Simulation summary

rev-vdW-DF2 run on SbBr3 adsorbed on bare Cu(111), coverage 1.14 per nm², intact (remark: at best metastable, as a reacted form is lower in r2SCAN+rVV10) finished: shortest adsorbate–surface Br–Cu distance = 2.57 Å